{"compound": "bare a-InGaZnO4", "system": "C atom (bonded to 2 H and C, and to Ga of the surface) of intact adsorbed (3-dimethylaminopropyl)dimethylindium, coverage 0.86 per nm²", "method": "HSE06 ΔSCF on r2SCAN+rVV10 geometries", "remark": "not checked against measurements; one small patch, and a learned potential made the glass; partly dissociated, with a bond stretched by over 18%; at best metastable, as a reacted form is lower", "core-level C 1s binding-energy shift (relative to C bonded to 2 H, C and In in gaseous InMe2(dmp)) [eV]": 0.51}